Simulation summary

At the HISS level, Pd3Se4 (C2/m) shows a computed band-gap energy of 0.00 eV. According to r²SCAN+SOC, the SrAuCuSi2(100) surface (I-4m2, no. 119) (8.5 Å film) has a computed band-gap energy of 0.00 eV. At the rev-vdW-DF2 level, the (010) surface of Mg2Nb2O7 (C2/m) (13.1 Å film) shows a computed band-gap energy of 3.68 eV. According to HISS, the (110) surface of Al2SiS (I-42d) (11.7 Å film) has a computed band-gap energy of 1.44 eV. According to HSE06, the Ca2Pd6As3(10-10) surface (P-62m, no. 189) (12.6 Å film) has a computed band-gap energy of 0.00 eV. According to HSE06, the (100) surface of Mg2CdZnSe4 (I-42m) (14.8 Å film) has a computed band-gap energy of 1.49 eV. According to HISS, the RhCo(110) surface (P4/mmm, no. 123) (9.2 Å film) has a computed band-gap energy of 0.00 eV. According to HISS, the UBi2O6(11-20) surface (P-3m1, no. 164) (5.8 Å film) has a computed band-gap energy of 3.94 eV.